DFT results

[RPBE on r²SCAN geometries] ditungsten carbide in P-31m, #162, zinc diffusing by the vacancy mechanism, W sublattice, paired with V_W, rich limits at the elemental references or the onset of spontaneous vacancy formation, other compounds not considered (remark: the same calculation in r2SCAN missed its lab check; diffusion in real samples may be far faster): activation energy of diffusion with equilibrium vacancies (W-rich) = 4.08 eV, activation energy of diffusion with equilibrium vacancies (C-rich) = 4.02 eV
[optB86b-vdW on r²SCAN geometries] niobium carbide in Fm-3m, #225, indium diffusing by the vacancy mechanism, Nb sublattice, paired with V_Nb, rich limits at the elemental references or the onset of spontaneous vacancy formation, other compounds not considered (remark: the same calculation in r2SCAN missed its lab check; an upper bound; diffusion in real samples may be far faster): activation energy of diffusion with equilibrium vacancies (Nb-rich) = 7.42 eV, activation energy of diffusion with equilibrium vacancies (C-rich) = 7.29 eV
[PBEsol on r²SCAN geometries] titanium disilicide in Cmcm, #63, silver diffusing by the vacancy mechanism, substituting for Ti, with an Ti vacancy partner, cell setting a < c < b, rich conditions bounded by the elemental phases or by spontaneous vacancy formation, other compounds neglected (remark: the same calculation in r2SCAN missed its lab check; an upper bound; diffusion in real samples may be far faster): activation energy of diffusion with equilibrium vacancies (Ti-rich) = 6.94 eV, activation energy of diffusion with equilibrium vacancies (Si-rich) = 4.93 eV
[r²SCAN] platinum dialuminide in Fm-3m, #225, calcium diffusing by the vacancy mechanism, Al sublattice, paired with V_Al, rich limits at the elemental references or the onset of spontaneous vacancy formation, other compounds not considered (remark: this method missed its lab check; diffusion in real samples may be far faster): activation energy of diffusion with equilibrium vacancies (Pt-rich) = 1.39 eV, activation energy of diffusion with equilibrium vacancies (Al-rich) = 2.84 eV
[optB86b-vdW on r²SCAN geometries] dimolybdenum carbide in Pbcn, #60, indium diffusing by the vacancy mechanism, substituting for Mo, with an Mo vacancy partner, cell setting a < c < b, rich conditions bounded by the elemental phases or by spontaneous vacancy formation, other compounds neglected (remark: the same calculation in r2SCAN missed its lab check; diffusion in real samples may be far faster): activation energy of diffusion with equilibrium vacancies (Mo-rich) = 5.23 eV, activation energy of diffusion with equilibrium vacancies (C-rich) = 4.95 eV
[r²SCAN] hafnium nitride in Fm-3m, #225, palladium diffusing by the vacancy mechanism, N sublattice, paired with V_N, rich limits at the elemental references or the onset of spontaneous vacancy formation, other compounds not considered (remark: this method missed its lab check; diffusion in real samples may be far faster): activation energy of diffusion with equilibrium vacancies (Hf-rich) = 3.26 eV, activation energy of diffusion with equilibrium vacancies (N-rich) = 4.15 eV
[PBEsol on r²SCAN geometries] WC in P-6m2, Sn migration by the vacancy mechanism, on C's site, paired with a vacancy of C, rich limits set by the pure elements or spontaneous vacancies, ignoring other compounds (remark: the same calculation in r2SCAN missed its lab check; an upper bound; diffusion in real samples may be far faster): activation energy of diffusion with equilibrium vacancies (W-rich) = 5.45 eV, activation energy of diffusion with equilibrium vacancies (C-rich) = 5.94 eV
[r²SCAN] titanium silicon carbide in P6_3/mmc, #194, cadmium diffusing by the vacancy mechanism, replacing silicon, with a silicon-site vacancy as its partner (remark: this method missed its lab check; diffusion in real samples may be far faster): activation energy of diffusion with equilibrium vacancies (against bulk Si) = 2.88 eV
[optB86b-vdW on r²SCAN geometries] titanium diboride in P6/mmm, #191, rhenium diffusing by the vacancy mechanism, Ti sublattice, paired with V_Ti, rich limits at the elemental references or the onset of spontaneous vacancy formation, other compounds not considered (remark: the same calculation in r2SCAN missed its lab check; may not be converged with the cell's size; diffusion in real samples may be far faster): activation energy of diffusion with equilibrium vacancies (Ti-rich) = 11.41 eV, activation energy of diffusion with equilibrium vacancies (B-rich) = 8.12 eV
[PBEsol on r²SCAN geometries] palladium silicide in P-62m, #189, chromium diffusing by the vacancy mechanism, Pd sublattice, paired with V_Pd, rich limits at the elemental references or the onset of spontaneous vacancy formation, other compounds not considered (remark: the same calculation in r2SCAN missed its lab check; diffusion in real samples may be far faster): activation energy of diffusion with equilibrium vacancies (Pd-rich) = 2.97 eV, activation energy of diffusion with equilibrium vacancies (Si-rich) = 1.82 eV
[PBEsol on r²SCAN geometries] iridium monosilicide in Pnma, #62, lanthanum diffusing by the vacancy mechanism, Si sublattice, paired with V_Si, lattice parameters b < a < c, rich limits at the elemental references or the onset of spontaneous vacancy formation, other compounds not considered (remark: the same calculation in r2SCAN missed its lab check; may not be converged with the cell's size; an upper bound; diffusion in real samples may be far faster): activation energy of diffusion with equilibrium vacancies (Ir-rich) = 1.88 eV, activation energy of diffusion with equilibrium vacancies (Si-rich) = 3.33 eV
[RPBE on r²SCAN geometries] molybdenum mononitride in Pnma, #62, calcium diffusing by the vacancy mechanism, Mo-site substitution plus Mo vacancy, b < c < a cell convention, element-rich limits at the elemental phases or spontaneous vacancy onset, ignoring other compounds (remark: the same calculation in r2SCAN missed its lab check; the perfect host can distort, which makes this less sure; a structure wasn't relaxed in its final electronic state; diffusion in real samples may be far faster): activation energy of diffusion with equilibrium vacancies (Mo-rich) = 2.95 eV, activation energy of diffusion with equilibrium vacancies (N-rich) = 2.51 eV
[PBEsol on r²SCAN geometries] OsAl in Pm-3m, #221, nickel diffusing by the vacancy mechanism, Al sublattice, paired with V_Al, rich limits at the elemental references or the onset of spontaneous vacancy formation, other compounds not considered (remark: the same calculation in r2SCAN missed its lab check; an upper bound; diffusion in real samples may be far faster): activation energy of diffusion with equilibrium vacancies (Os-rich) = 6.03 eV, activation energy of diffusion with equilibrium vacancies (Al-rich) = 6.73 eV
[optB86b-vdW on r²SCAN geometries] titanium trialuminide in I4/mmm, #139, scandium diffusing by the vacancy mechanism, Al sublattice, paired with V_Al, rich limits at the elemental references or the onset of spontaneous vacancy formation, other compounds not considered (remark: the same calculation in r2SCAN missed its lab check; an upper bound; diffusion in real samples may be far faster): activation energy of diffusion with equilibrium vacancies (Ti-rich) = 2.81 eV, activation energy of diffusion with equilibrium vacancies (Al-rich) = 3.34 eV
[PBEsol on r²SCAN geometries] titanium monosilicide in Pnma, #62, vanadium diffusing by the vacancy mechanism, Ti-site substitution plus Ti vacancy, b < c < a cell convention, element-rich limits at the elemental phases or spontaneous vacancy onset, ignoring other compounds (remark: the same calculation in r2SCAN missed its lab check; diffusion in real samples may be far faster): activation energy of diffusion with equilibrium vacancies (Ti-rich) = 6.78 eV, activation energy of diffusion with equilibrium vacancies (Si-rich) = 5.07 eV
[optB86b-vdW on r²SCAN geometries] Ni2Al3 in P-3m1, #164, palladium diffusing by the vacancy mechanism, Ni sublattice, paired with V_Ni, rich limits at the elemental references or the onset of spontaneous vacancy formation, other compounds not considered (remark: the same calculation in r2SCAN missed its lab check; the whole cell distorts, so it may depend on the cell's size; diffusion in real samples may be far faster): activation energy of diffusion with equilibrium vacancies (Ni-rich) = 4.33 eV, activation energy of diffusion with equilibrium vacancies (Al-rich) = 2.78 eV
[RPBE on r²SCAN geometries] tantalum disilicide in P6_222, #180, yttrium diffusing by the vacancy mechanism, Ta sublattice, paired with V_Ta, rich limits at the elemental references or the onset of spontaneous vacancy formation, other compounds not considered (remark: the same calculation in r2SCAN missed its lab check; an upper bound; diffusion in real samples may be far faster): activation energy of diffusion with equilibrium vacancies (Ta-rich) = 8.26 eV, activation energy of diffusion with equilibrium vacancies (Si-rich) = 6.93 eV
[PBEsol on r²SCAN geometries] Ag in Fm-3m, Cd migration by the vacancy mechanism, on Ag's site, paired with a vacancy of Ag (remark: the same calculation in r2SCAN missed its lab check on differences between solutes): activation energy of diffusion with equilibrium vacancies = 1.69 eV, activation energy of diffusion at a fixed vacancy concentration = 0.70 eV
[r²SCAN] rhodium aluminide in Pm-3m, #221, zinc diffusing by the vacancy mechanism, Al sublattice, paired with V_Al, rich limits at the elemental references or the onset of spontaneous vacancy formation, other compounds not considered (remark: this method missed its lab check; diffusion in real samples may be far faster): activation energy of diffusion with equilibrium vacancies (Rh-rich) = 2.25 eV, activation energy of diffusion with equilibrium vacancies (Al-rich) = 4.04 eV
[PBEsol on r²SCAN geometries] NbSi2 in P6222, W migration by the vacancy mechanism, on Nb's site, paired with a vacancy of Nb, rich limits set by the pure elements or spontaneous vacancies, ignoring other compounds (remark: the same calculation in r2SCAN missed its lab check; diffusion in real samples may be far faster): activation energy of diffusion with equilibrium vacancies (Nb-rich) = 9.06 eV, activation energy of diffusion with equilibrium vacancies (Si-rich) = 7.08 eV
[RPBE on r²SCAN geometries] titanium carbide in Fm-3m, #225, lanthanum diffusing by the vacancy mechanism, Ti sublattice, paired with V_Ti, rich limits at the elemental references or the onset of spontaneous vacancy formation, other compounds not considered (remark: the same calculation in r2SCAN missed its lab check; a lower path may be missing; diffusion in real samples may be far faster): activation energy of diffusion with equilibrium vacancies (Ti-rich) = 5.87 eV, activation energy of diffusion with equilibrium vacancies (C-rich) = 5.37 eV
[PBEsol on r²SCAN geometries] trinickel silicide in Pm-3m, #221, magnesium diffusing by the vacancy mechanism, Ni sublattice, paired with V_Ni, rich limits at the elemental references or the onset of spontaneous vacancy formation, other compounds not considered (remark: the same calculation in r2SCAN missed its lab check; an upper bound; diffusion in real samples may be far faster): activation energy of diffusion with equilibrium vacancies (Ni-rich) = 2.68 eV, activation energy of diffusion with equilibrium vacancies (Si-rich) = 1.97 eV
[r²SCAN] ScAl in Pm-3m, Be migration by the vacancy mechanism, on Al's site, paired with a vacancy of Al, rich limits set by the pure elements or spontaneous vacancies, ignoring other compounds (remark: this method missed its lab check; the whole cell distorts, so it may depend on the cell's size; an upper bound; diffusion in real samples may be far faster): activation energy of diffusion with equilibrium vacancies (Sc-rich) = 3.27 eV, activation energy of diffusion with equilibrium vacancies (Al-rich) = 4.25 eV
[RPBE on r²SCAN geometries] scandium trialuminide in Pm-3m, #221, antimony diffusing by the vacancy mechanism, Al sublattice, paired with V_Al, rich limits at the elemental references or the onset of spontaneous vacancy formation, other compounds not considered (remark: the same calculation in r2SCAN missed its lab check; diffusion in real samples may be far faster): activation energy of diffusion with equilibrium vacancies (Al-rich) = 1.95 eV, activation energy of diffusion with equilibrium vacancies (Sc-rich) = 1.37 eV
[optB86b-vdW on r²SCAN geometries] NiSi in Pnma, Ir migration by the vacancy mechanism, on Ni's site, paired with a vacancy of Ni, axes b < a < c, rich limits set by the pure elements or spontaneous vacancies, ignoring other compounds (remark: the same calculation in r2SCAN missed its lab check; diffusion in real samples may be far faster): activation energy of diffusion with equilibrium vacancies (Ni-rich) = 4.63 eV, activation energy of diffusion with equilibrium vacancies (Si-rich) = 3.65 eV
[RPBE on r²SCAN geometries] tantalum in Im-3m, #229, beryllium diffusing by the vacancy mechanism, replacing tantalum, with a tantalum-site vacancy as its partner (remark: the same calculation in r2SCAN missed its lab check on differences between solutes): activation energy of diffusion with equilibrium vacancies = 3.35 eV, activation energy of diffusion at a fixed vacancy concentration = 0.40 eV
[RPBE on r²SCAN geometries] Hf in P63/mmc, Rh migration by the vacancy mechanism, on Hf's site, paired with a vacancy of Hf (remark: the same calculation in r2SCAN missed its lab check on differences between solutes): activation energy of diffusion with equilibrium vacancies = 2.81 eV, activation energy of diffusion at a fixed vacancy concentration = 0.56 eV
[optB86b-vdW on r²SCAN geometries] ruthenium monosilicide in Pm-3m, #221, hafnium diffusing by the vacancy mechanism, Ru sublattice, paired with V_Ru, rich limits at the elemental references or the onset of spontaneous vacancy formation, other compounds not considered (remark: the same calculation in r2SCAN missed its lab check; may not be converged with the cell's size; an upper bound; diffusion in real samples may be far faster): activation energy of diffusion with equilibrium vacancies (Ru-rich) = 4.33 eV, activation energy of diffusion with equilibrium vacancies (Si-rich) = 3.73 eV
[RPBE on r²SCAN geometries] niobium trialuminide in I4/mmm, #139, cobalt diffusing by the vacancy mechanism, Al sublattice, paired with V_Al, rich limits at the elemental references or the onset of spontaneous vacancy formation, other compounds not considered (remark: the same calculation in r2SCAN missed its lab check; diffusion in real samples may be far faster): activation energy of diffusion with equilibrium vacancies (Nb-rich) = 2.80 eV, activation energy of diffusion with equilibrium vacancies (Al-rich) = 3.36 eV
[r²SCAN] osmium in P6_3/mmc, #194, cadmium diffusing by the vacancy mechanism, replacing osmium, with an osmium-site vacancy as its partner (remark: this method missed its lab check on differences between solutes): activation energy of diffusion with equilibrium vacancies = 5.82 eV, activation energy of diffusion at a fixed vacancy concentration = 2.54 eV
[r²SCAN] HfB2 in P6/mmm, Os migration by the vacancy mechanism, on Hf's site, paired with a vacancy of Hf, rich limits set by the pure elements or spontaneous vacancies, ignoring other compounds (remark: this method missed its lab check; may not be converged with the cell's size; an upper bound; diffusion in real samples may be far faster): activation energy of diffusion with equilibrium vacancies (Hf-rich) = 9.36 eV, activation energy of diffusion with equilibrium vacancies (B-rich) = 6.15 eV
[optB86b-vdW on r²SCAN geometries] Ru2Al3 in I4/mmm, #139, zinc diffusing by the vacancy mechanism, Ru sublattice, paired with V_Ru, rich limits at the elemental references or the onset of spontaneous vacancy formation, other compounds not considered (remark: the same calculation in r2SCAN missed its lab check; an upper bound; diffusion in real samples may be far faster): activation energy of diffusion with equilibrium vacancies (Ru-rich) = 5.18 eV, activation energy of diffusion with equilibrium vacancies (Al-rich) = 3.50 eV